{"formula": "SrCaPtAl", "sg": "R3m, No. 160", "xc": "r²SCAN", "density of states within about 0.4 eV of the Fermi energy [states/eV per atom]": 0.732}
{"formula": "Cs4PbGe3Sb4", "sg": "Cm", "xc": "PET-MAD-S 1.6+D3(BJ) (machine-learned potential)", "v_t (polycrystal) [km/s]": 1.640, "θ_D from the mean sound velocity [K]": 161.8}